Computed values

[r2SCAN] amorphous In-Ga-Zn oxide (In:Ga:Zn = 5:1:3), Ga atom (bonded to 4 O at 1.81 to 1.85 Å), defect-free, quenched sample 5 (remark: such values missed their lab check; a learned potential made the glass): nuclear quadrupole coupling constant C_Q of ⁷¹Ga = -9.8 MHz, EFG tensor asymmetry = 0.71
[r2SCAN] amorphous In-Zn oxide (In:Zn = 1:2), O atom (bonded to 1 In and 3 Zn; 3.17 Å from the defect) at interstitial H (charge -1; as a hydroxyl; nearest metals Zn at 2.2 Å, Zn at 2.5 Å, Zn at 2.6 Å, In at 2.8 Å and In at 2.9 Å) (remark: not checked against measurements; a learned potential made the glass; it may ionize in a larger cell; metals trap two of the electrons, and in HSE06 such forms are almost never as stable as charge +1; without the cell's charged background, about 0.2 eV higher per unit of positive charge; with the core hole its sign may differ): O 1s binding energy shift in the initial-state approximation, relative to the O mean in the pristine film = -0.48 eV, initial-state ΔBE(O 1s) vs. the same atom without the defect = -0.54 eV
[HSE06] interstitial O near the interface of amorphous Al2O3 on amorphous SiO2, 0.9 Å into the amorphous Al2O3 from interface 2, bonded to 4 Al at charge +2, bonded to 4 Al at charge -2 (remark: one site in one model; the glass itself may hold the carrier; the defect moves or rebonds away from this site; an unsure charge correction; this method missed its lab check; includes rebonding): mass-weighted structural difference between the equilibrium geometries in charge states +2 and 0 = 14.1 amu^½ Å
[r2SCAN] I-substituted In2O3 (Ia-3, 4.17% of the O sublattice, dopant concentration 1.9×10²¹ cm⁻³), periodic dopants in charge state q = 0, undoped lattice parameters from r2SCAN (remark: not checked against measurements): direction-averaged linear strain of the lattice at zero stress = 1.861 %, linear lattice dilation per unit dopant density = 9.75 Å3, theoretical Eg(strained) − Eg(unstrained) for the dopant-induced lattice strain alone = -0.317 eV
[optB88-vdW//rev-vdW-DF2] the reaction CCCH2CH2CHO* → CCCH2CH2CO* + H* on Ir(100) (remark: the same calculation in rev-vdW-DF2 missed its lab check): activation energy from the adsorbed reactant = 0.02 eV
[r²SCAN ΔSCF on r²SCAN+rVV10 geometries] fluorinated monoclinic HfO2(001), with 7.6 bridging F per nm², Cl atom (bonded to Al, and to Hf of the surface; one of 2 alike) of intact adsorbed AlCl3, coverage 0.95 per nm² (remark: its lab check passed, but had no case like this; one of several forms of this termination; the surface is metastable, as it has a lower form): Cl 2p3/2 core ionization energy (relative to the vacuum level of the surface with no adsorbate, calibrated using one experimental peak) = 204.83 eV
[rev-vdW-DF2] single Cr adatom on clean tetragonal W2N(001) (β-Mo2N structure) (remark: the same calculation in r2SCAN+rVV10 missed its lab check on metal adatoms; the adatom is metastable, as it's lower once it enters or rearranges the surface; the surface is metastable, as it has a lower form): atomic adsorption energy with respect to the isolated atom (negative means binding) = -2.965 eV
[HSE06 on r²SCAN+rVV10 geometries] zinc blende Al0.67Sc0.33N with Zn on 2.08% of the cation sites and Si on 2.08% of the cation sites, stress-free, one quasi-random Al30Sc16SiZnN48 cell (remark: not checked against measurements): ΔE_VBM with respect to the wurtzite phase (aligned at anion sites) = 0.04 eV, shift of the conduction band minimum from its wurtzite-phase value, referenced to the anions = -0.84 eV
[LC-ωPBE-D3(BJ)/SMD//B3LYP-D4] the aqueous cleavage of the Ge-Ge bond of GeH2(OH)-GeH3 (a cluster model of germanium) by OH⁻ with N(CH3)4⁺, 3 further explicit waters, etchant at 1 mol/L, its parts already together, associative path (remark: this method missed its lab check): G(reactant complex) − G(separated reactants) at 25 °C = 6.1 kJ mol⁻¹, G(TS1) − G(separated reactants) for Ge–O bond formation with H transfer at 25 °C = 36.7 kJ mol⁻¹, free energy of intermediate 1 (adduct) at 25 °C with respect to the separated reactants = 24.6 kJ mol⁻¹, free energy of the second transition state (Ge–Ge bond breaking) with respect to the isolated reactants at 25 °C = 75.9 kJ mol⁻¹, ΔG of the second intermediate vs. separated reactants (bond broken, new group bound to the center, 25 °C) = 63.4 kJ mol⁻¹, relative Gibbs energy of the third transition state (hydrogen transfer, 25 °C, separated reactants = 0) = 77.2 kJ mol⁻¹
[HSE06] anatase TiO2 [I41/amd, tetragonal], oxygen-site nitrogen, M_tot = 1 μ_B at q = +6, M_tot = 0 μ_B at q = +5, metastable state at q = +5 (remark: it has rearranged away from the named sites; one charge is never the lowest (negative U); an unsure charge correction; the host also self-traps holes; such barriers missed their lab check, and real ones can be far lower): height of the crossing point above the initial-state minimum in the configuration coordinate diagram, hole capture at q = +5 = 0.00 eV, Marcus activation energy for hole capture by the defect in charge state +5 = 0.00 eV
[PBEsol on HSE06 geometries] 4H-SiC, defect pair of carbon-site sulfur and a vacancy on the carbon sublattice, 4H polytype, charge +1, spin 1/2, on the hexagonal site of C and the quasi-cubic site of C, about Cs symmetry, nucleus: C with 4 Si at 1.87 to 2.01 Å, 3.46 Å from the atom with the most spin, mean of 2 alike: ¹³C Fermi contact term a = 31.8 MHz, anisotropic ¹³C HFC A_aniso (A∥ = A_iso + 2A_aniso) = 4.50 MHz, net spin within the atom's Voronoi cell = 0.048 electrons
[RPBE-D3//r²SCAN+rVV10] MeOH adsorbed on α-cristobalite SiO2(101) with 4.9 NH2 per nm², coverage 0.61 per nm², intact (remark: not checked against measurements; the surface is metastable, as it has a lower form): Ead (negative values indicate attraction to the surface) = -0.55 eV
[RPBE//r²SCAN+rVV10] (0001) surface of β-Si3N4 covered with NH2 (6.0 nm⁻²) and NH (6.0 nm⁻²), reaction Si-N-H* + BCl3 → Si-N-BCl2* + HCl (next cycle's ligand exchange; following N-H* + SiCl4 → N-SiCl3* + HCl and then N-SiCl3* + NH3 → N-SiCl2(NH2)* + HCl and then N-SiCl2(NH2)* + NH3 → N-SiCl(NH2)2* + HCl and then N-SiCl(NH2)2* + NH3 → N-Si(NH2)3* + HCl; the grafted Si is bonded to one NH of the surface), 1.50 nm² supercell (remark: r2SCAN+rVV10 missed its lab check on barriers): ΔE‡ relative to the adsorbed reactants = 0.91 eV, E(TS) − E(separated reactants) = 0.20 eV, reverse barrier from the adsorbed products = 0.40 eV, maximum rise in energy from any state to a later one on the full reaction and desorption profile = 0.91 eV
[HSE06 on r²SCAN geometries] a-Ga-Zn-O (cation ratio Ga:Zn = 5:1), Ga atom (bonded to 4 O; to 5 O without the defect; 2.41 Å from the defect) at an O vacancy (charge +2; the missing O was bonded to 3 Ga; nearest metals Ga at 2.2 Å, Ga at 2.4 Å, Ga at 2.5 Å, Ga at 2.5 Å and Ga at 2.8 Å) (remark: such values missed their lab check; a learned potential made the glass; includes a lasting rearrangement of the glass): nuclear quadrupole coupling constant C_Q of ⁷¹Ga = 12.8 MHz
[ωB97X-D3(BJ)] product complex of the gas-phase reaction Mo(MeCp)(CO)2(NO) + SiH(OSiH3)3 → MoH(CO)2(NO) + Si(OSiH3)3(cyclo[C(CH3)CHCHCHCH]), singlet; second reactant: a molecular model of a hydride; surface modeled: silica: Mo–C distance (bond broken in the reaction) = 2.25 angstrom, Mayer bond order of the Mo–C bond broken in the reaction = 2.04, Si–H distance (bond broken in the reaction) = 2.42 angstrom, Mayer bond order of the Si–H bond broken in the reaction = 0.00, Mo–H separation for the bond created by the reaction = 1.73 angstrom, Mayer bond index of the Mo-H bond that the reaction creates = 0.70
[CCSD(T)//ωB97X-D3(BJ)] gas-phase dissociative electron attachment e⁻ + TaF4(SMe) → TaF3(SMe) + F⁻ (remark: not checked against measurements): thermochemical threshold Eth(0 K) = 2.64 eV